Calculated properties

| crystal | space group | theory | E_f [eV per atom] |
|---|---|---|---|
| Cs2Cr3NpO12 | R3 | r²SCAN | -2.2 |
| GeIrSe3 | R-3 | vdW-DF3-opt2 | -0.2 |